| Formula | Symmetry | Method | E_form [eV/atom] |
|---|---|---|---|
| C16H39NaO6Si3 | R3 | r²SCAN+rVV10 | -0.38 |
| VNi3Pt12 | P4/mmm | r²SCAN | -0.21 |
| Hf2AsSe6 | C2/m | r²SCAN+rVV10 | -0.99 |
| Rh2CuSb | I4/mmm | r²SCAN | -0.32 |
| PdAuSn6 | C2/m | r²SCAN | -0.08 |
| IrPm2LiO6 | P21/c | r²SCAN | -2.55 |
| Ag2KPSeS3 | Cm | r²SCAN | -0.56 |
| Ti2Nb3B6 | Cmmm | r²SCAN | -0.92 |